Computed values

r²SCAN+rVV10 predicts that P4/mmm MnPd(110) on P63/mmc NiAs(10-11) has a work of separation (WoS) of 2.95 J/m2, a shortest interfacial contact distance of 2.48 Å and a work function difference (MnPd minus NiAs) of -0.398 eV.